Simulation summary

Au3Cu2Ga (Cmmm)
functional: r²SCAN
ρλ along the worst axis: 9.36 ×10⁻¹⁶ Ω m²